First-principles data

Crystal & Space group & System & Method & Surface energy γ [J m⁻²] \\
\hline
CsYCdBr₆(11-20) slab & P312 & 7.2 Å slab & PET-OMAD-S (machine-learned potential) & 0.1 \\